* ordered Sn0.5Si0.5O2 (No. 173), external pressure of 12 GPa: PBE average electron effective mass 0.51 mₑ
* spinel CdAl2O4 (No. 227), +0.8% strain applied along the [001] axis: LDA average electron effective mass 0.31 mₑ
* Sn4S5Se3 (Pm): PBE+D3(BJ) (remark: doubtful) average electron effective mass 0.33 mₑ
* Pb3SnTi2O9 (No. 99): LAK average electron effective mass 0.87 mₑ